Simulation summary

PBEsol+D3(BJ) predicts that SnCdZn<sub>2</sub>O<sub>4</sub> (P3m1) has a density of states within about 0.2 eV of the Fermi level of 0.083 states/eV per atom.

DFT-PBEsol gives Pt<sub>6</sub>Mn<sub>5</sub>Al (C2/m) (remark: not the ground state) a theoretical band gap of 0.00 eV.